bare W(110), surface W atom (bonded to 10 W, and to O and C of the adsorbate; level with the adsorbate-free surface's top heavy atom; one of 3 alike) beside the adsorbed product of the step W(CO)6 → W(CO)5* + CO*, coverage 0.88 per nm² by r2SCAN on r2SCAN+rVV10 geometries (remark: the product may have lower forms) => Q_Bader of W (ground state) 0.38 e, Bader charge on W in the core-hole state, including the charge of the hole -0.19 e, CLS_max − CLS_min for W 4f7/2 over like atoms (initial state) 0.22 eV
gas-phase reaction RhF5 → RhF4 + F by CCSD(T)//PBE0-D3(BJ) (remark: not checked against measurements; a large T1 diagnostic) => enthalpy of reaction at 298 K 132.0 kJ/mol
Si0.5Ge0.5(100)-(2×1), with one Cl on each dimer atom, band of the Si-Cl stretch of Cl bonded to Si (mixed with the motion of the slab's own bonds; 4 modes per cell), 1.2 nm² cell by r2SCAN+rVV10 (remark: one random arrangement of the alloy) => average interatomic distance in the bonds that stretch 2.044 Å, Cartesian force constant of the bonded pair projected onto the bond axis 15.8 eV/Å²
Ni_Ir in IrSi(011) (Si-terminated, site depth 0.6 Å), axes chosen so that b < a < c by rev-vdW-DF2 => Ni height above the topmost atoms of the clean surface -0.70 Å, Ni off-centering distance 0.12 Å, shortest Ni–Si distance 2.31 Å, shortest Ni–Ir distance 2.71 Å, Bader effective charge of Ni -0.26 e, largest shift in a host atom's position 0.11 Å
perovskite-type CaTiO3 in which tin replaces 6 of the titanium atoms in 8 formula units, one SQS supercell, lattice and ions fully relaxed by DFT-PBEsol (remark: not checked against measurements) => energy with respect to 0.25 CaTiO3 + 0.75 CaSnO3 in their perovskite phases 31.8 meV per formula unit
amorphous InGaZnO4 of low density (5.53 g/cm³), O atom (bonded to 2 In, 1 Ga and 1 Zn; 3.92 Å from the defect) at interstitial H (charge +1; as a hydroxyl; nearest metals Zn at 2.5 Å, In at 2.6 Å, In at 2.6 Å, In at 2.7 Å and Ga at 2.9 Å) by DFT (r2SCAN) (remark: not checked against measurements; a learned potential made the glass; without the cell's charged background, about 0.2 eV higher per unit of positive charge; with the core hole its sign may differ) => initial-state O 1s core-level shift (CLS) from the mean O binding energy in the defect-free film 0.51 eV, initial-state oxygen 1s core-electron binding energy minus that of the same atom without the defect 0.01 eV
AlH3F adsorbed on Al/Rh-terminated RhAl(110) by r2SCAN+rVV10//rev-vdW-DF2 (remark: the same calculation in rev-vdW-DF2 missed its lab check) => formation energy, ΔE_form, using solid Al, HF gas and H2 gas as references -4.12 eV
gas-phase reaction Ru(cymene)(tmm) → Ru(cymene) + tmm, cymene: p-cymene, tmm: trimethylenemethane by r2SCAN+rVV10//PBE0-D3(BJ) (remark: not checked against measurements; a species has a lower, rearranged form) => enthalpy of reaction at 298 K 483.9 kJ/mol
β-Si3N4, C_{Si} defect, charge -1, spin 1/2, about C1 symmetry, nucleus: Si with 4 N at 1.72 to 1.74 Å, 2.52 Å from the atom with the most spin by PBEsol on HSE06 geometries (remark: this charge is never the stable one) => Voronoi spin population of the atom 0.039 electrons
bare monoclinic HfO2(-111), one impact of a neutral 25 eV Ar atom, incident along the normal, aimed at a point 0.1 Å from the highest atom, which is O, on a line that passes 0.10 Å from O at the top and 1.82 Å from Hf 0.9 Å below the top, slab at 0 K by DFT (r2SCAN) (remark: not checked against measurements; one trajectory, not a mean) => E_final − E_initial (relaxed slab + outgoing species at rest vs. untouched slab + free projectile) 1.97 eV
Si(110) surface with all other sites capped by H, band of the bend of SiH bonded to Si (mixed with the bend of SiH bonded to three Si; one mode per cell) at the reacting site after the step SiH3* → SiH* + H2(g) (at two bonded surface atoms (Si-SiH3 and Si-H)), A_cell = 1.3 nm² by rev-vdW-DF2 (remark: not checked against measurements; the product may have lower forms) => IR band intensity per simulation cell (electric field along the surface normal) 0.3 km/mol
HfZrO4 (Pc), Si_{Hf} defect, polar orthorhombic phase, Hf and Zr in alternate (001) planes, charge +1, spin 1/2, about C1 symmetry, nucleus: Zr with 7 O at 2.10 to 2.22 Å, 2.14 Å from the atom with the most spin by hybrid DFT (HSE06) (remark: the isotropic part is numerically unsure by about 3 MHz; the isotropic part lacks core polarization) => ⁹¹Zr isotropic hyperfine coupling constant 8.90 MHz
the gas-phase insertion SiH2I2 + SiCl2 → SiH2ISiCl2I by r2SCAN-D4//ωB97X-D3(BJ) => ΔH_rxn at 298 K -158.1 kJ/mol
gaseous C4H2, name: butadiyne by B2GP-PLYP-D3(BJ)//ωB97X-D3(BJ) => first vertical ionization energy 10.22 eV, first adiabatic ionization energy 10.04 eV
HN(CH3)2 adsorbed on Si/Ti-terminated C54-TiSi2(131) (axes a < b < c) by RPBE//rev-vdW-DF2 (remark: the same calculation in rev-vdW-DF2 missed its lab check) => adsorption energy, with more negative values meaning stronger binding -0.93 eV, formation energy w.r.t. CH4(g) + NH3(g) + H2(g) 1.26 eV
polar ZrO2 (Pca2_1, No. 29) with 12.5% Y occupancy of the cation positions, the dopants grouped on adjoining sites and 3.12% of the O positions left empty to compensate, cell and ions relaxed to zero stress, Zr28Y4O62 cell, single-domain state, 1 along the long axis, 3 along P measured from the fluorite phase by DFT (r2SCAN) (remark: not checked against measurements; the polar phase is strongly distorted) => piezoelectric coefficient d33 1.2 pm/V, piezoelectric coefficient d31 -0.9 pm/V, piezoelectric coefficient d32 -2.8 pm/V, piezoelectric coefficient d15 2.0 pm/V, piezoelectric coefficient d24 12.9 pm/V, substrate-clamped piezoelectric response d33,f along c -0.05 pm/V
amorphous In-Ga-Zn oxide (In:Ga:Zn = 2:2:1), Ga atom (bonded to 5 O at 1.82 to 2.08 Å), defect-free, quenched sample 7 by HSE06 on r2SCAN geometries (remark: such values missed their lab check; a learned potential made the glass) => ⁷¹Ga C_Q -14.0 MHz
reaction AlH(N(CH3)2)2* → AlH(N(CH3)2)* + N(CH3)2* on Al-terminated Al3Ta(110) by RPBE//rev-vdW-DF2 (remark: this method puts whole depositions too far uphill) => reaction energy with each species adsorbed separately 0.45 eV
Sn-doped anatase TiO2 (1 Sn replacing Ti per 8 f.u.), (101) film at -2% biaxial strain, space group Cm, the ideal anatase cell's axes by r2SCAN+rVV10 (remark: not checked against measurements; includes local shifts around the defects) => average a-axis polar displacement of titanium atoms 0.014 Å, average b-axis polar displacement of titanium atoms 0.000 Å, mean polar displacement Δ_Ti along c 0.001 Å, ionic polarization calculated from formal charges 1.1 μC/cm²
Ir (Fm-3m), C_{i} defect, energetically favored site, carbon surrounded by 6 Ir, supplied by CH4 decomposition giving off H2 by PBEsol on rescaled r2SCAN geometries (remark: the same calculation in r2SCAN missed its lab check on heats of solution) => solution energy E_sol excluding zero-point energy 4.02 eV, ZPE-corrected solution energy (ZPE from r2SCAN) 3.48 eV
antifluorite Ir2P by RPBE (remark: not checked against measurements; the lattice has imaginary phonons at 295 K in one or more functionals) => G/A (ballistic) across (001) 0.778 ×10¹⁵ S/m², G/A (ballistic) across (110) 0.801 ×10¹⁵ S/m², G/A (ballistic) across (111) 0.821 ×10¹⁵ S/m², ballistic conductance per area, mean over all planes 0.798 ×10¹⁵ S/m²
single gas-phase pair of neutral Kr and Te atoms, most stable electronic state found, E = 0 for the dissociated atoms by scalar-relativistic r2SCAN (remark: not checked against measurements) => interatomic potential energy U(r) at r = 2.2 Å 2.738 eV, interatomic potential energy U(r) at r = 2.4 Å 1.603 eV, interatomic potential energy U(r) at r = 2.6 Å 1.208 eV, interatomic potential energy U(r) at r = 2.8 Å 0.630 eV, interatomic potential energy U(r) at r = 3 Å 0.306 eV, interatomic potential energy U(r) at r = 3.25 Å 0.110 eV
gas-phase reaction Si(OH)(OtBu)3 + NH3 → Si(NH2)(OH)(OtBu)2 + tBuOH by transition-state theory on PBE0-D3(BJ) (remark: not checked against measurements; the barrier from the reactants' complex may be much higher) => log10(k′/s⁻¹), with k′ the pseudo-first-order rate constant at 100 Pa co-reactant and 200 °C -11.8, log10(k′/s⁻¹), with k′ the pseudo-first-order rate constant at 100 Pa co-reactant and 300 °C -9.5, log10(k′/s⁻¹), with k′ the pseudo-first-order rate constant at 100 Pa co-reactant and 400 °C -7.8
one Al-for-Si substitution 2.5 Å deep in tetragonal MoSi2(112) with Si termination by RPBE on rescaled rev-vdW-DF2 geometries (remark: the same calculation in rev-vdW-DF2 missed its lab check on pure metals) => ΔE_sub (Al from Al(s), Si to Si(s)) 0.20 eV, E_seg (vs. equivalent site 4.4 Å deep, negative when this site is preferred) 0.02 eV
cyclo[CH(CH2CH3)CH2CH2CH2CH2CH2] adsorbed on Mo(111) by optB88-vdW//rev-vdW-DF2 (remark: the same calculation in rev-vdW-DF2 missed its lab check) => adsorption energy, with more negative values meaning stronger binding -0.87 eV, formation energy relative to CH4(g) and H2(g) 4.15 eV
amorphous In2O3, O atom (bonded to 4 In; 3.35 Å from the defect) at interstitial H (charge +1; as a hydroxyl; nearest metals In at 2.6 Å, In at 2.6 Å, In at 2.6 Å, In at 3.1 Å and In at 3.5 Å) by LAK on r2SCAN geometries (remark: such values missed their lab check; a learned potential made the glass) => ¹⁷O NMR quadrupolar coupling parameter C_Q 2.00 MHz
HfSiO4 (I41/amd), (N_{O}–V_{O}) defect complex, charge 0, spin 1/2, about Cs symmetry, nucleus: O with 1 Si at 1.64 Å and 2 Hf at 2.11 to 2.24 Å, 1.64 Å from the atom with the most spin, mean of 2 alike by hybrid DFT (HSE06) (remark: this charge is never the stable one) => p-orbital spin population in the atom's PAW sphere 0.031 electrons
clean Ru(0001), bis(ethylcyclopentadienyl)ruthenium adsorbed on a full inhibitor layer of trimethoxy(propyl)silane (bound by Si(nPr)(OMe)3 → SiC6H15O3* + ½ H2; 1.9 per nm²), 1.57 nm² slab cell, gas phase at 10 Pa by transition-state theory on r2SCAN+rVV10 (remark: not checked against measurements; with estimated vibrations) => lg θ_eq for molecular adsorption at 250 °C, with no reactions considered -7.0
single gas-phase pair of neutral K and Cr atoms, head-on approach along the lowest potential curve found, at the stated c.m. energy by scalar-relativistic PBE0 (remark: not checked against measurements) => distance of closest approach at 1000 eV 0.4834 Å, distance of closest approach at 3000 eV 0.323 Å
bare Ge(111), with adatoms and rest atoms (2×2), etch step NF3(g) → F (on 1 Ge) + NF2 (near the surface, with no covalent bond to it) (NF3 breaking its N-F bond), A = 1.66 nm² per surface cell by transition-state theory on RPBE//r2SCAN+rVV10 (remark: not checked against measurements; the path was followed in a higher electronic state) => common logarithm of the reaction frequency per free site in s⁻¹ at 25 °C, gas supplied at 1 Torr -3.2, common logarithm of the reaction frequency per free site in s⁻¹ at 250 °C, gas supplied at 1 Torr -0.6, common logarithm of the reaction frequency per free site in s⁻¹ at 600 °C, gas supplied at 1 Torr 1.0
gas-phase dissociation InEt2(hmds)⁺ → InEt(hmds) + C2H5⁺, hmds: bis(trimethylsilyl)amido by ωB97M-V//ωB97X-D3(BJ) (remark: not checked against measurements) => D(0 K) 3.09 eV
AlN(0001) slab in which three of every four top aluminum atoms carry NH2 and the fourth carries NH3, reaction N-H* + SiMe3(NMe2) → N-SiMe3* + HNMe2 (SiMe3(NMe2) = (dimethylamino)trimethylsilane), slab cell with a surface area of 1.00 nm² by HSE06-D3(BJ)//r2SCAN+rVV10 (remark: r2SCAN+rVV10 missed its lab check on barriers; a lower path may exist; the polar slab has an unscreened field) => ΔE‡ (from the adsorbed state) 2.74 eV, apparent activation energy relative to the separated reactants 2.10 eV